With r²SCAN, we obtain for Au2Zn2In (P4/mbm) an electrons per atom (filled shells, In 5p) of 2.4 and a band centre from the Fermi level (filled shells, In 5p) of -4.03 eV.
With r2SCAN+U, we obtain for CoP2O6 (C2/c) an electrons per atom (filled shells, Co 3d) of 7.1, a band centre from the valence band top (filled shells, Co 3d) of -2.23 eV, an electrons per atom (filled shells, P 3p) of 1.1, a band centre from the valence band top (filled shells, P 3p) of -6.64 eV, an electrons per atom (filled shells, O 2p) of 5.0 and a band centre from the valence band top (filled shells, O 2p) of -4.02 eV.
With r²SCAN, we obtain for Y3Co2Ge7 (Cmmm) an electrons per atom (filled shells, Y 4d) of 2.2, a band centre from the Fermi level (filled shells, Y 4d) of -3.00 eV, an electrons per atom (filled shells, Co 3d) of 8.0, a band centre from the Fermi level (filled shells, Co 3d) of -1.95 eV, an electrons per atom (filled shells, Ge 4s) of 1.4 and a band centre from the Fermi level (filled shells, Ge 4s) of -8.78 eV.
Calculations on tetragonal Ti4TaZn5 (P4/mmm) with r²SCAN yield an electrons per atom (filled shells, Ti 3d) of 3.2, a band centre from the Fermi level (filled shells, Ti 3d) of -1.47 eV, an electrons per atom (filled shells, Ta 5d) of 4.5, a band centre from the Fermi level (filled shells, Ta 5d) of -2.09 eV, an electrons per atom (filled shells, Zn 3d) of 9.9 and a band centre from the Fermi level (filled shells, Zn 3d) of -7.26 eV.
Calculations on La3Mg3Ga8 (Immm) with r²SCAN yield an electrons per atom (filled shells, Ga 4p) of 2.3 and a band centre from the Fermi level (filled shells, Ga 4p) of -2.93 eV.
Calculations on tetragonal SrRuO4 (I4_1/a) with r²SCAN yield an electrons per atom (filled shells, Ru 4d) of 5.4, a band centre from the valence band top (filled shells, Ru 4d) of -5.85 eV, an electrons per atom (filled shells, O 2p) of 4.8 and a band centre from the valence band top (filled shells, O 2p) of -3.92 eV.
With r²SCAN, we obtain for tetragonal Bi2InO4Br (P4/mmm) an electrons per atom (filled shells, Bi 6s) of 1.7, a band centre from the valence band top (filled shells, Bi 6s) of -8.51 eV, an electrons per atom (filled shells, Bi 6p) of 1.5, a band centre from the valence band top (filled shells, Bi 6p) of -3.54 eV, an electrons per atom (filled shells, In 5s) of 0.6 and a band centre from the valence band top (filled shells, In 5s) of -5.16 eV.
With r²SCAN, we obtain for monoclinic Ru2Rh5Pt5 (C2/m) an electrons per atom (filled shells, Ru 4d) of 7.1, a band centre from the Fermi level (filled shells, Ru 4d) of -3.11 eV, an electrons per atom (filled shells, Rh 4d) of 8.2, a band centre from the Fermi level (filled shells, Rh 4d) of -2.99 eV, an electrons per atom (filled shells, Pt 5d) of 8.8 and a band centre from the Fermi level (filled shells, Pt 5d) of -4.02 eV.
Calculations on orthorhombic RhPSe (Pca2_1) with r²SCAN yield an electrons per atom (filled shells, Rh 4d) of 8.2, a band centre from the valence band top (filled shells, Rh 4d) of -2.66 eV, an electrons per atom (filled shells, P 3p) of 3.3, a band centre from the valence band top (filled shells, P 3p) of -3.65 eV, an electrons per atom (filled shells, Se 4p) of 4.3 and a band centre from the valence band top (filled shells, Se 4p) of -3.69 eV.
With r²SCAN, we obtain for orthorhombic La3BiO7 (Cmcm) an electrons per atom (filled shells, La 5d) of 1.1, a band centre from the valence band top (filled shells, La 5d) of -1.99 eV, an electrons per atom (filled shells, La 4f) of 0.2, a band centre from the valence band top (filled shells, La 4f) of -1.05 eV, an electrons per atom (filled shells, Bi 6s) of 1.0 and a band centre from the valence band top (filled shells, Bi 6s) of -8.59 eV.
With r²SCAN, we obtain for LaPdAlSi2 (I-4m2) an electrons per atom (filled shells, La 5d) of 2.4, a band centre from the Fermi level (filled shells, La 5d) of -3.13 eV, an electrons per atom (filled shells, La 4f) of 0.2, a band centre from the Fermi level (filled shells, La 4f) of -2.21 eV, an electrons per atom (filled shells, Pd 4d) of 9.2 and a band centre from the Fermi level (filled shells, Pd 4d) of -4.24 eV.
Calculations on monoclinic AuP2 (C2/c) with r²SCAN yield an electrons per atom (filled shells, Au 5d) of 9.5, a band centre from the Fermi level (filled shells, Au 5d) of -5.53 eV, an electrons per atom (filled shells, P 3p) of 3.5 and a band centre from the Fermi level (filled shells, P 3p) of -5.25 eV.
With r²SCAN, we obtain for triclinic Co2Pd2Pt5 (P-1) an electrons per atom (filled shells, Co 3d) of 7.6, a band centre from the Fermi level (filled shells, Co 3d) of -2.83 eV, an electrons per atom (filled shells, Pd 4d) of 9.3, a band centre from the Fermi level (filled shells, Pd 4d) of -3.01 eV, an electrons per atom (filled shells, Pt 5d) of 9.0 and a band centre from the Fermi level (filled shells, Pt 5d) of -3.41 eV.
Calculations on La3RuSi2 (Pnma) with r²SCAN yield an electrons per atom (filled shells, Si 3p) of 2.9 and a band centre from the Fermi level (filled shells, Si 3p) of -1.89 eV.
With r²SCAN, we obtain for Y4Mg3Fe2 (P2/m) an electrons per atom (filled shells, Y 4d) of 2.4, a band centre from the Fermi level (filled shells, Y 4d) of -1.42 eV, an electrons per atom (filled shells, Fe 3d) of 6.9 and a band centre from the Fermi level (filled shells, Fe 3d) of -2.17 eV.
Calculations on La2RuCuN (P4/mmm) with r²SCAN yield an electrons per atom (filled shells, La 5d) of 2.0, a band centre from the Fermi level (filled shells, La 5d) of -2.30 eV, an electrons per atom (filled shells, La 4f) of 0.2, a band centre from the Fermi level (filled shells, La 4f) of -2.05 eV, an electrons per atom (filled shells, Ru 4d) of 6.9 and a band centre from the Fermi level (filled shells, Ru 4d) of -2.46 eV.
With r²SCAN, we obtain for Cu2MgSnSe4 (P-42m) an electrons per atom (filled shells, Cu 3d) of 9.8, a band centre from the Fermi level (filled shells, Cu 3d) of -1.76 eV, an electrons per atom (filled shells, Sn 5s) of 1.4, a band centre from the Fermi level (filled shells, Sn 5s) of -8.46 eV, an electrons per atom (filled shells, Sn 5p) of 2.0 and an electrons per atom (filled shells, Se 4p) of 4.9.
With r²SCAN, we obtain for monoclinic Ba2SrLaO4 (P2/m) an electrons per atom (filled shells, Ba 5p) of 5.8, a band centre from the Fermi level (filled shells, Ba 5p) of -14.22 eV, an electrons per atom (filled shells, La 5d) of 1.4, a band centre from the Fermi level (filled shells, La 5d) of -4.21 eV, an electrons per atom (filled shells, La 4f) of 0.2 and a band centre from the Fermi level (filled shells, La 4f) of -4.16 eV.
Calculations on Ca2Ag4InGa3 (P-4m2) with r²SCAN yield an electrons per atom (filled shells, Ga 4s) of 1.5, a band centre from the Fermi level (filled shells, Ga 4s) of -6.33 eV, an electrons per atom (filled shells, Ga 4p) of 2.7 and a band centre from the Fermi level (filled shells, Ga 4p) of -2.46 eV.
Calculations on CuMnCrSe4 (Imma) with r²SCAN yield an electrons per atom (filled shells, Se 4p) of 4.7 and a band centre from the Fermi level (filled shells, Se 4p) of -3.32 eV.
With r²SCAN, we obtain for cubic Na6OSI2 (Fm-3m) an electrons per atom (filled shells, O 2p) of 5.4, a band centre from the valence band top (filled shells, O 2p) of -0.35 eV, an electrons per atom (filled shells, S 3p) of 5.4, a band centre from the valence band top (filled shells, S 3p) of -0.25 eV, an electrons per atom (filled shells, I 5p) of 5.6 and a band centre from the valence band top (filled shells, I 5p) of -2.25 eV.
Calculations on tetragonal La8RhPt5 (I-4) with r²SCAN yield an electrons per atom (filled shells, La 5d) of 2.1, a band centre from the Fermi level (filled shells, La 5d) of -2.52 eV, an electrons per atom (filled shells, La 4f) of 0.2, a band centre from the Fermi level (filled shells, La 4f) of -2.43 eV, an electrons per atom (filled shells, Rh 4d) of 8.4 and a band centre from the Fermi level (filled shells, Rh 4d) of -2.54 eV.
Calculations on monoclinic Tb(OH)2Cl (P2_1/m) with r²SCAN yield an electrons per atom (filled shells, Tb 5d) of 1.2, a band centre from the valence band top (filled shells, Tb 5d) of -2.75 eV, an electrons per atom (filled shells, O 2p) of 4.9, a band centre from the valence band top (filled shells, O 2p) of -2.73 eV, an electrons per atom (filled shells, H 1s) of 0.3 and a band centre from the valence band top (filled shells, H 1s) of -5.44 eV.
With r2SCAN+rVV10, we obtain for rhombohedral RbTlAl2Cl8 (R-3) an electrons per atom (filled shells, Rb 4p) of 6.0, a band centre from the valence band top (filled shells, Rb 4p) of -8.58 eV, an electrons per atom (filled shells, Tl 6s) of 2.0, a band centre from the valence band top (filled shells, Tl 6s) of -2.43 eV, an electrons per atom (filled shells, Tl 6p) of 0.6 and an electrons per atom (filled shells, Al 3p) of 1.5.
With r2SCAN+rVV10, we obtain for tetragonal Ag2BeCl4 (I-42m) an electrons per atom (filled shells, Ag 4d) of 9.9, a band centre from the valence band top (filled shells, Ag 4d) of -1.74 eV, an electrons per atom (filled shells, Cl 3p) of 5.5 and a band centre from the valence band top (filled shells, Cl 3p) of -2.74 eV.
With r2SCAN+rVV10, we obtain for monoclinic RbBaCuCl4 (P2_1/m) an electrons per atom (filled shells, Rb 4p) of 6.0, a band centre from the valence band top (filled shells, Rb 4p) of -10.74 eV, an electrons per atom (filled shells, Ba 5p) of 6.0, a band centre from the valence band top (filled shells, Ba 5p) of -12.75 eV, an electrons per atom (filled shells, Cu 3d) of 9.8 and a band centre from the valence band top (filled shells, Cu 3d) of -0.64 eV.
With r2SCAN+rVV10, we obtain for orthorhombic C6H9IO4 (P2_12_12_1) an electrons per atom (filled shells, I 5p) of 5.0 and a band centre from the valence band top (filled shells, I 5p) of -0.92 eV.
Calculations on cubic Ca4CuIn12 (Im-3m) with r²SCAN yield an electrons per atom (filled shells, Cu 3d) of 9.7, a band centre from the Fermi level (filled shells, Cu 3d) of -3.57 eV, an electrons per atom (filled shells, In 5s) of 1.3, a band centre from the Fermi level (filled shells, In 5s) of -5.22 eV, an electrons per atom (filled shells, In 5p) of 2.2 and a band centre from the Fermi level (filled shells, In 5p) of -2.79 eV.
With r2SCAN+rVV10, we obtain for PbTe (P63/mmc) an electrons per atom (filled shells, Pb 6s) of 2.0, a band centre from the valence band top (filled shells, Pb 6s) of -8.17 eV, an electrons per atom (filled shells, Pb 6p) of 1.8, an electrons per atom (filled shells, Te 5s) of 1.8, a band centre from the valence band top (filled shells, Te 5s) of -11.20 eV and an electrons per atom (filled shells, Te 5p) of 4.4.
Calculations on rhombohedral Rb5InPb8 (R-3m) with r²SCAN yield an electrons per atom (filled shells, Pb 6s) of 1.7, a band centre from the valence band top (filled shells, Pb 6s) of -8.26 eV, an electrons per atom (filled shells, Pb 6p) of 2.6 and a band centre from the valence band top (filled shells, Pb 6p) of -1.89 eV.
With r²SCAN, we obtain for tetragonal Ba2CaAu4Ga3 (P-4m2) an electrons per atom (filled shells, Ga 4p) of 2.7 and a band centre from the Fermi level (filled shells, Ga 4p) of -2.50 eV.
Calculations on trigonal TlVSbI6 (P312) with r2SCAN+U+rVV10 yield an electrons per atom (filled shells, Tl 6s) of 2.0, a band centre from the valence band top (filled shells, Tl 6s) of -4.41 eV, an electrons per atom (filled shells, Tl 6p) of 1.0, an electrons per atom (filled shells, V 3d) of 3.7, a band centre from the valence band top (filled shells, V 3d) of -0.86 eV and an electrons per atom (filled shells, Sb 5s) of 2.0.